DFT results

| Compound | System | Theory | Remark | Distance of closest approach r0 at E = 1 eV [angstrom] | Distance of closest approach r0 at E = 3 eV [angstrom] | Distance of closest approach r0 at E = 10 eV [angstrom] | Distance of closest approach r0 at E = 30 eV [angstrom] | Distance of closest approach r0 at E = 100 eV [angstrom] | Distance of closest approach r0 at E = 300 eV [angstrom] |
|---|---|---|---|---|---|---|---|---|---|
| isolated system of one neutral arsenic atom and one neutral strontium atom | lowest state identified, atoms colliding head-on, vs. initial relative kinetic energy | scalar-relativistic PBE0 | not checked against measurements | 2.104 | 1.952 | 1.698 | 1.419 | 1.117 | 0.849 |
| isolated system of one neutral molybdenum atom and one neutral silver atom | lowest state identified, atoms colliding head-on, vs. initial relative kinetic energy | scalar-relativistic Hartree-Fock | not checked against measurements | 2.334 | 2.100 | 1.791 | 1.483 | 1.168 | 0.924 |